First-principles data

Within DFT-r2SCAN, NiGe4 (space group P3121) is found to have a mass per unit volume of 6.965 g/cm^3, a mean nearest-neighbour (NN) spacing of 2.474 Å, a lattice parameter a of 6.100 Å, a c of 7.751 Å and a Ni-site bond length averaged over the 8 nearest neighbours of 2.495 Å.

Within DFT-r2SCAN, rhombohedral CaZrN2 (space group R-3m) is found to have a mass per unit volume of 4.961 g/cm^3, a mean nearest-neighbour (NN) spacing of 2.318 Å, a lattice parameter a of 3.314 Å, a c of 16.82 Å and a Ca-site bond length averaged over the 6 nearest neighbours of 2.495 Å.

tetragonal HfPd8 (space group I4/mmm) was studied in DFT-r2SCAN, where its mass per unit volume equals 12.40 g/cm^3, its mean nearest-neighbour (NN) spacing equals 2.775 Å, its lattice parameter a equals 8.361 Å, its c equals 3.947 Å and its Hf-site bond length averaged over the 12 nearest neighbours equals 2.780 Å.

Within DFT-r2SCAN, rhombohedral ordered Cd0.75Mg0.25S (space group R-3m) is found to have a mass per unit volume of 5.168 g/cm^3, a mean nearest-neighbour (NN) spacing of 2.687 Å, a lattice parameter a of 3.815 Å, a c of 37.45 Å and a Mg-site bond length averaged over the 6 nearest neighbours of 2.636 Å.

Within DFT-r2SCAN, Ru3CuZn4 (space group Cmcm) is found to have a mass per unit volume of 9.858 g/cm^3, a mean nearest-neighbour (NN) spacing of 2.566 Å, a lattice parameter a of 6.231 Å, a lattice parameter b of 11.72 Å, a c of 5.797 Å and a mean distance between the Ru site and its first-shell neighbors of 2.671 Å.

orthorhombic Ca4Zr4O11 (space group Amm2) was studied in DFT-r2SCAN, where its mass per unit volume equals 4.377 g/cm^3, its mean nearest-neighbour (NN) spacing equals 2.145 Å, its lattice parameter a equals 8.159 Å, its lattice parameter b equals 8.080 Å, its c equals 8.071 Å and its mean distance between the Ca site and its first-shell neighbors equals 2.632 Å.

cubic Sc2RuPt (space group Fm-3m) was studied in DFT-r2SCAN, where its mass per unit volume equals 9.496 g/cm^3, its mean nearest-neighbour (NN) spacing equals 2.799 Å, its lattice parameter a equals 6.464 Å and its Pt-site bond length averaged over the 8 nearest neighbours equals 2.799 Å.

Within DFT-PBEsol, Pb2Hg2Se3Te (space group P3m1) is found to have a mass per unit volume of 8.045 g/cm^3, a mean nearest-neighbour (NN) spacing of 2.785 Å, a lattice parameter a of 4.398 Å, a c of 14.54 Å and a Pb-site bond length averaged over the 4 nearest neighbours of 3.010 Å.

trigonal Sc2CuInO5 (space group P3m1) was studied in r²SCAN+rVV10, where its mass per unit volume equals 5.290 g/cm^3, its mean nearest-neighbour (NN) spacing equals 2.089 Å, its lattice parameter a equals 3.253 Å, its c equals 11.93 Å and its In-site bond length averaged over the 3 nearest neighbours equals 2.112 Å.

tetragonal AuNi2VS4 (space group P-42m) was studied in DFT-r2SCAN, where its mass per unit volume equals 5.108 g/cm^3, its mean nearest-neighbour (NN) spacing equals 2.251 Å, its lattice parameter a equals 5.321 Å, its c equals 5.668 Å and its Au-site bond length averaged over the 4 nearest neighbours equals 2.499 Å.

Within DFT-PBEsol, monoclinic Rh6AgCu (space group C2/m) is found to have a mass per unit volume of 12.02 g/cm^3, a mean nearest-neighbour (NN) spacing of 2.631 Å, a lattice parameter a of 8.504 Å, a lattice parameter b of 3.776 Å, a c of 7.577 Å and a β (conventional cell) of 116.4 °.

Within r²SCAN+rVV10, trigonal Hf3SnSe7Te (space group P3m1) is found to have a mass per unit volume of 7.020 g/cm^3, a mean nearest-neighbour (NN) spacing of 2.699 Å, a lattice parameter a of 3.794 Å, a c of 25.32 Å and a Sn-site bond length averaged over the 6 nearest neighbours of 2.801 Å.

tetragonal CdBeZn2S4 (space group I-42m) was studied in DFT-r2SCAN, where its mass per unit volume equals 4.079 g/cm^3, its mean nearest-neighbour (NN) spacing equals 2.230 Å, its lattice parameter a equals 5.435 Å, its c equals 10.49 Å and its Cd-site bond length averaged over the 4 nearest neighbours equals 2.527 Å.

Within DFT-PBEsol, L12 Pd3Au (space group Pm-3m) is found to have a mass per unit volume of 14.18 g/cm^3, a mean nearest-neighbour (NN) spacing of 2.775 Å, a lattice parameter a of 3.925 Å and a Pd-site bond length averaged over the 12 nearest neighbours of 2.775 Å.

trigonal Cr4Cd2CAs (space group P-3m1) was studied in DFT-PBEsol (remark: not the ground state; doubtful), where its mass per unit volume equals 8.173 g/cm^3, its mean nearest-neighbour (NN) spacing equals 2.349 Å, its lattice parameter a equals 2.858 Å, its c equals 14.93 Å and its Cd-site bond length averaged over the 12 nearest neighbours equals 2.854 Å.

tetragonal VMnFeMg (space group P4/nmm) was studied in DFT-r2SCAN (remark: doubtful), where its mass per unit volume equals 5.131 g/cm^3 and its mean nearest-neighbour (NN) spacing equals 2.617 Å.

cubic Ba2WTiO6 (space group Fm-3m) was studied in DFT-r2SCAN, where its mass per unit volume equals 7.678 g/cm^3, its mean nearest-neighbour (NN) spacing equals 2.165 Å, its lattice parameter a equals 8.047 Å and its Ba-site bond length averaged over the 12 nearest neighbours equals 2.845 Å.

tetragonal Mn5C3 (space group I4/mcm) was studied in DFT-r2SCAN (remark: doubtful: a missing or small moment may come from starting with too little spin, or none), where its mass per unit volume equals 7.974 g/cm^3, its mean nearest-neighbour (NN) spacing equals 1.933 Å, its lattice parameter a equals 4.877 Å, its c equals 10.88 Å and its mean distance between the C site and its first-shell neighbors equals 2.098 Å.

Within DFT-r2SCAN, tetragonal K3SiH7 (space group P4/mbm) is found to have a mass per unit volume of 1.663 g/cm^3, a mean nearest-neighbour (NN) spacing of 2.013 Å, a lattice parameter a of 7.448 Å, a c of 5.489 Å and a mean distance between the H site and its first-shell neighbors of 2.172 Å.

orthorhombic MgY2O4 (space group Cmce) was studied in DFT-HSE06, where its mass per unit volume equals 5.187 g/cm^3, its mean nearest-neighbour (NN) spacing equals 2.058 Å, its lattice parameter a equals 5.344 Å, its lattice parameter b equals 11.53 Å, its c equals 5.532 Å and its Y-site bond length averaged over the 4 nearest neighbours equals 2.259 Å.

orthorhombic ordered HgSnSe1.5Te0.5 (space group Amm2) was studied in r²SCAN+rVV10, where its mass per unit volume equals 7.729 g/cm^3, its mean nearest-neighbour (NN) spacing equals 2.800 Å, its lattice parameter a equals 8.300 Å, its lattice parameter b equals 4.006 Å, its c equals 12.96 Å and its Hg-site bond length averaged over the 5 nearest neighbours equals 2.975 Å.

Within DFT-r2SCAN, cubic CaSrCrSnO6 (space group F-43m) is found to have a mass per unit volume of 5.423 g/cm^3, a mean nearest-neighbour (NN) spacing of 2.089 Å, a lattice parameter a of 7.846 Å and a Ca-site bond length averaged over the 12 nearest neighbours of 2.775 Å.

Within DFT-r2SCAN, TaFeAgO6 (space group P312) is found to have a mass per unit volume of 7.100 g/cm^3, a mean nearest-neighbour (NN) spacing of 1.919 Å, a lattice parameter a of 5.062 Å, a c of 4.644 Å and a Fe-site bond length averaged over the 6 nearest neighbours of 1.863 Å.

Within DFT-r2SCAN, monoclinic TiWAl6 (space group C2/m) is found to have a mass per unit volume of 5.409 g/cm^3, a mean nearest-neighbour (NN) spacing of 2.680 Å, a lattice parameter a of 9.205 Å, a lattice parameter b of 3.777 Å, a c of 7.627 Å and a β (conventional cell) of 114.3 °.